Calculated properties

## Ce-doped monoclinic HfO2 (P21/c) with 12.5% of the cations substituted and the dopants clustered on neighboring sites, stress-free, Hf28Ce4O64 cell
r2SCAN+rVV10 results
density ρ: 9.672 g/cm3
effective polar phonon frequency: 328 1/cm

## boron arsenide (BAs) (No. 216), slip by 1/2[1-10] on the (111) plane, in the shuffle set, with 2×10²⁰ free electrons per cm³
r2SCAN results
Burgers vector magnitude of the slip: 3.383 angstrom

## the gas-phase ligand exchange NbCl5 + Al(CH3)3 → Nb(CH3)Cl4 + Al(CH3)2Cl
ωB97X-D3(BJ) results
reaction entropy ΔSr (298 K, 1 bar): 17.5 J/(mol K)
ΔZPE_rxn: 2.8 kJ mol⁻¹

## amorphous HfO2 on amorphous Al2O3, O atom (bonded to 3 Al at 1.80 to 1.86 Å; 4.1 Å from the defect's centre; 2.8 Å into the amorphous Al2O3 from the interface) at interstitial H (charge -1; 0.1 Å into the amorphous HfO2 from the interface) in a stack
r2SCAN ΔSCF on HSE06 geometries results
remark: atoms' shifts narrowly missed their lab check; one small model of the interface; includes a wider rearrangement of the stack
O 1s binding energy shift with respect to the same atom without the defect: -0.11 eV

## zincite (zinc oxide), O_i center, charge +1, spin 1/2, about C1 symmetry, nucleus: O with 4 Zn at 1.92 to 1.99 Å, 2.82 Å from the atom with the most spin, mean of 2 alike
DD-PBE0 on HSE06 geometries results
isotropic part of the ¹⁷O hyperfine tensor: -6.26 MHz
anisotropic ¹⁷O hyperfine coupling constant b (A∥ = a + 2b): -4.29 MHz
¹⁷O quadrupole coupling constant: -0.88 MHz
atomic spin population (Voronoi partitioning): 0.024 electrons

## bare Ru(0001), bis(ethylcyclopentadienyl)ruthenium adsorbed on a full inhibitor layer of hexafluoroacetylacetone (enol) (bound by Hhfac → C5HO2F6* + ½ H2; 2.5 per nm²), 1.57 nm² cell
transition-state theory on optB88-vdW//r2SCAN+rVV10 results
remark: not checked against measurements; with estimated vibrations
Arrhenius activation energy Ea,des for desorption of the intact molecule, T = 250 °C: 0.81 eV
base-10 logarithm of the rate constant for desorption of the intact molecule in s⁻¹ at 150 °C: 8.6
base-10 logarithm of the rate constant for desorption of the intact molecule in s⁻¹ at 250 °C: 10.5
base-10 logarithm of the rate constant for desorption of the intact molecule in s⁻¹ at 350 °C: 11.7

## amorphous indium gallium zinc oxide with an atomic ratio of In:Ga:Zn = 5:1:3, Zn atom (bonded to 4 O; to 5 O without the defect; 3.89 Å from the defect) at an O vacancy holding two H (charge +2; as one H on metal and a hydroxyl; the missing O was bonded to 2 In and 1 Zn; nearest metals In at 2.0 Å, In at 2.1 Å, Zn at 2.3 Å, In at 3.2 Å and Zn at 3.3 Å)
LAK on r2SCAN geometries results
remark: such values missed their lab check; a learned potential made the glass; the sign means little, as η is near 1
C_Q(⁶⁷Zn): 20.5 MHz

## initially adsorbate-free Al(111) slab with Cl added at an areal density of 4.8 nm⁻², recoil ejection of Cl from the surface, kick along the outward normal to the Cl atom, which has 1 Cl-Al bond to the surface and is outermost, 0.83 nm² cell at 0 K
r2SCAN results
chlorine–aluminum bond length to the surface before the kick: 2.08 angstrom
atoms-in-molecules (AIM) charge on the kicked Cl before the impulse: -0.79 e
pre-recoil average Bader net charge of the aluminum atoms bonded to it: 2.38 e

## CoCp2 adsorbed on amorphous SiO2 with 4.1 OH per nm², coverage 0.69 per nm², intact
RPBE-D3//r2SCAN+rVV10 results
remark: the same calculation in r2SCAN+rVV10 missed its lab check; one small patch, and a learned potential made the glass; the surface is metastable, as it has a lower form
adsorption energy (negative if bound): -0.88 eV

## gas-phase reaction Cr(CO)5(SMe2) → Cr(CO)5 + Me2S
a collision-limit estimate on CCSD(T)//PBE0-D3(BJ) results
remark: not checked against measurements; the program warned about an electronic state
maximum possible log10 k∞ at 200 °C, k∞ in s⁻¹: 2.4
maximum possible log10 k∞ at 300 °C, k∞ in s⁻¹: 5.2
maximum possible log10 k∞ at 400 °C, k∞ in s⁻¹: 7.2

## the reaction NH3* → NH2* + H* on Rh(111) precovered with 7.0 Cl per nm², 1.01 nm² cell
RPBE//rev-vdW-DF2 results
remark: not checked against measurements
energy of reaction with all species adsorbed separately: 1.16 eV

## Al3Ni (Pnma), interstitial Ni, in an open site, not as a dumbbell, lowest such form found
r2SCAN + dilute-defect thermodynamics results
remark: not checked against measurements
apparent activation energy of defect formation at 300 °C in the perfectly stoichiometric compound: 1.17 eV
Arrhenius formation energy at 300 °C in Al-rich material (0.2 at.% excess Al): 2.29 eV
Arrhenius formation energy at 300 °C in Ni-rich material (0.2 at.% excess Ni): 0.33 eV

## a free-standing (111) film of 5 cation layers cut from polar orthorhombic (Pca21) ZrO2, polar axis c, bare
PBEsol on r2SCAN+rVV10 geometries results
remark: not checked against measurements
polymorph energy of the bulk from which the slab was cut, measured from the monoclinic (P21/c) bulk: 52.3 meV per cation
vacuum level (VL) offset of the +P face with respect to the −P face: -1.31 eV

## RuAl(110) (clean surface), C atom (in C2H5; bonded to 2 H and C, and to 2 Ru of the surface) of reacted ZnEt2 (split into C2H5Zn (on Ru) and C2H5 (on Ru)), coverage 1.00 per nm²
RPBE ΔSCF on r2SCAN+rVV10 geometries results
remark: not checked against measurements; other products may be lower
core-level C 1s binding-energy shift (relative to C bonded to 2 H, C and Zn in gaseous ZnEt2, after adding the adsorbate-free surface's work function): -0.15 eV

## the aqueous cleavage of the Si-N bond of SiF3-NHSiH3 (a cluster model of silicon nitride) by acid hydrolysis with H3O⁺, 3 further explicit waters, etchant at 1 mol/L, associative path
LC-ωPBE-D3(BJ)/SMD//B3LYP-D4 results
remark: this method missed its lab check; a structure keeps a stray imaginary mode; probably too high, as the hydronium must stay beside the bond
second-intermediate free energy referenced to the free reactants (adduct, 25 °C): 2.6 kJ mol⁻¹

## O-covered Mo(110) (0.50 ML, threefold sites, 2×1), N atom (bonded to H, N and C) of intact adsorbed benzotriazole, coverage 0.89 per nm²
PBEsol ΔSCF on r2SCAN+rVV10 geometries results
remark: not checked against measurements
core-level N 1s binding-energy shift (relative to N bonded to H, C and N in gaseous benzotriazole, after adding the adsorbate-free surface's work function): -1.24 eV

## amorphous In2O3, In atom (bonded to 5 O and 1 H; to 5 O without the defect; 2.25 Å from the defect) at an O vacancy holding one H (charge +1; as H on metal; the missing O was bonded to 4 In; nearest metals In at 1.8 Å, In at 2.6 Å, In at 2.6 Å, In at 3.6 Å and In at 3.6 Å)
r2SCAN results
remark: not checked against measurements; a learned potential made the glass; includes a lasting rearrangement of the glass; without the cell's charged background, about 0.2 eV higher per unit of positive charge; with the core hole its sign may differ
initial-state In 1s core-level binding energy shift relative to the In average in the defect-free film: 0.26 eV
change in the atom's initial-state In 1s binding energy on introducing the defect: -0.02 eV

## amorphous In-Ga mixed oxide with a molar In-to-Ga ratio of 1:2, O atom (bonded to 2 In and 2 Ga; 3.79 Å from the defect) at interstitial H (charge -1; as a hydroxyl; nearest metals In at 2.6 Å, In at 2.7 Å, Ga at 2.9 Å, Ga at 3.0 Å and Ga at 3.2 Å)
r2SCAN results
remark: not checked against measurements; a learned potential made the glass; metals trap two of the electrons, and in HSE06 such forms are almost never as stable as charge +1; includes a lasting rearrangement of the glass; without the cell's charged background, about 0.2 eV higher per unit of positive charge; with the core hole its sign may differ
initial-state O 1s core-level binding energy shift relative to the O average in the defect-free film: 0.61 eV
change in the atom's initial-state O 1s binding energy on introducing the defect: -0.04 eV

## isolated neutral F–Pb atom pair, lowest electronic state found, positive if the Pb end is positive
scalar-relativistic r2SCAN results
electric dipole moment at an internuclear distance of 1.2 Å: -3.33 D
electric dipole moment at an internuclear distance of 1.3 Å: -2.31 D
electric dipole moment at an internuclear distance of 1.4 Å: -1.43 D
electric dipole moment at an internuclear distance of 1.5 Å: -0.62 D
electric dipole moment at an internuclear distance of 1.6 Å: 0.15 D
electric dipole moment at an internuclear distance of 1.8 Å: 1.62 D

## clean Si(001)-2×1, with its top layer of Ge, reaction N (adatom) + Ge (top layer) → N (top layer) + Ge (adatom) (incorporation of an adatom), 2.36 nm² cell
r2SCAN+rVV10 results
remark: not checked against measurements
incorporation energy (negative if favourable): -1.25 eV

## beta-gallium oxide (No. 12), Mn_Ga center, on the Ga site with 6 O neighbours at a mean 2.00 Å, net spin 4 μB at charge 0 and 5 μB at charge -1
HSE06 + one-dimensional multiphonon theory results
remark: the host also self-traps holes; from an extrapolated curve; other routes probably dominate; such values missed their lab check badly, and real capture can be far faster
direct nonradiative multiphonon hole capture cross section at T = 300 K, initial charge state -1: 1.7e-21 cm²
direct nonradiative multiphonon hole capture cross section at T = 150 K, initial charge state -1: 1.7e-22 cm²
direct nonradiative multiphonon hole capture cross section at T = 450 K, initial charge state -1: 2.4e-20 cm²
nonradiative hole capture coefficient at 300 K, direct multiphonon emission, for a centre initially in charge state -1: 1e-14 cm³/s
activation energy of the hole capture cross section near 300 K for charge state -1: 0.15 eV

## Nb(O2)3(H2O)⁻ (aq), roughly capped octahedral, singlet, ligand bound by 6 O; ligand, in any protonation state: peroxide
ωB97M-V/SMD//B3LYP-D4 with 12 explicit outer waters results
combined IAO charge of all outer-sphere H2O molecules: -0.18 e

## ZrOs (No. 221), r2SCAN structure
LAK results
average Fermi velocity: 9.27 ×10⁵ m/s

## the gas-phase addition OsO4 + Si2H6 → OsO2(SiH3O)2
CCSD(T)//ωB97X-D3(BJ) results
remark: not checked against measurements
ΔrH(298 K): -258.4 kJ mol⁻¹